Calculated properties

According to r2SCAN, Ge2N3H [No. 147] has a G-modulus of 42 GPa and a modulus of elasticity in tension of 109 GPa.

According to r²SCAN+rVV10, the (100) facet of PdPS [No. 60] has an ionization energy of 5.9 eV.

At the r2SCAN level, PtSn3S8 [No. 10] (carriers: electrons, per-atom: 0.02) shows a Tc at 0.02 e/atom electron doping (r2SCAN) of 0.3 K, an anisotropic Tc at a doping of 0.02 electrons per atom (r2SCAN) of 0.2 K, a r2SCAN λep at 0.02 e⁻/atom doping of 0.33 and a logarithmic average phonon frequency ω_log at a doping of 0.02 electrons per atom in r2SCAN of 24.4 meV.

At the HSE06 level, LaWB4 [No. 55] (temperature: 300) shows a phonon thermal conductivity in the direction of highest conductivity at room temperature from HSE06 Boltzmann transport calculations of 54.18 W/m·K, a HSE06-BTE average κ_lat at room temperature with no isotope scattering of 38.05 W/m·K, a four-phonon scattering rate normalized to the total rate for heat-carrying phonons at room temperature (BTE at the HSE06 level) of 1.9 %, a mean free path above which phonons carry half of the heat at room temperature (Boltzmann transport, HSE06) of 233.6 nm, an aa component of the lattice thermal conductivity tensor at room temperature (phonon Boltzmann equation, DFT-HSE06) of 30.09 W/m·K and a HSE06-BTE κl ∥ b at room temperature of 25.25 W/m·K.

At the r²SCAN+U level, CaCu7O8 [P42/m] shows a mass per unit volume of 6.10 g/cm3 and a decomposition energy (negative if stable) of 55 meV per atom.

At the HSE06 level, Ba2BiIrO6 [No. 12] shows a highest Γ-point phonon frequency without LO–TO splitting (HSE06) of 737 cm⁻¹.

At the DD-r²SCANH with spin-orbit coupling level, ZnAlON [Pmc21] shows a calculated VBM–CBM gap of 4.4 eV.

At the r2SCAN level, Ta9Ir8AuGa2Ge7 [No. 119] shows a B0 of 208 GPa.

At the r2SCAN level, Hf2BN [No. 166] shows a cell volume per atom of 13 Å³ per atom.

According to ensemble Monte Carlo (on r²SCAN's valleys corrected by HSE06), Li5MgZnAs3 [No. 186] has an electron velocity roll-off from the peak field Ep to 2E_p of 21 %, an electron vd,max of 1.15 10⁷ cm/s, a field E at which electron vd reaches 90% of v_max of 19 kV/cm, a Monte Carlo electron mobility along the field of 780 cm² V⁻¹ s⁻¹, a threshold field Eth for peak electron velocity of 27 kV/cm and an average carrier energy for electrons under a 100 kV/cm applied field of 0.255 eV.

At the r2SCAN level, Tc2GaAlSi2 [No. 99] shows a B0 of 205 GPa.

At the r²SCAN+rVV10 level, DySi3O [No. 164] shows a mass per unit volume of 4.80 g/cm3 and a decomposition energy (negative if stable) of 8 meV per atom.

According to HSE06, Cd4ZnTe5 [No. 160] has a calculated VBM–CBM gap of 1.6 eV. In experiments on Cd0.8Zn0.2Te (alloy, F-43m), the optical gap is 1.57 eV (300 K, transmission cut-on energy, optical transmission).

According to r²SCAN+rVV10, MgGaAlSiN4 [No. 7] has a cell volume per atom of 11 Å³ per atom.

At the r²SCAN+rVV10 level, Zr2Te3 [R-3] shows a B0 of 58 GPa.

According to r²SCAN+rVV10, the (10-12) facet of LuMg2S3 [No. 164] has an E_surf of 0.7 J m⁻².

At the r2SCAN level, TlZn3O4 [No. 121] (remark: the magnetic order is undecided) shows a largest local moment of 0.08 Bohr magnetons, a magnetic polarization J of 0.06 T and an abs(P(EF)) of 58 %.

According to HSE06, Cu2GeO3 [No. 8] has a calculated VBM–CBM gap of 1.9 eV.

According to r²SCANh, Mo2Si2O7 [No. 162] has a calculated direct band gap of 2.94 eV and a mass per unit volume of 4.28 g/cm3.

At the r²SCAN+U level, Cu3AsO3 [No. 161] shows a G-modulus of 6 GPa and a modulus of elasticity in tension of 15 GPa.

According to r2SCAN, Na3Sc2Se3 [No. 166] has a magnetic moment per atom of 0.0 μB/atom.

According to r²SCAN+rVV10, the (120) surface of OF2 [Aea2] has an E_surf of 0.1 J m⁻².

According to r2SCAN, the (10-10) surface of YbGa2N2 [P63/mmc] has an E_surf of 1.0 J m⁻².

At the r²SCAN+rVV10 level, AgGaSi2P4 [I-42m] shows a mass per unit volume of 3.83 g/cm3, a decomposition energy (negative if stable) of 48 meV per atom and a cohesive energy Ec of 3.95 eV/atom.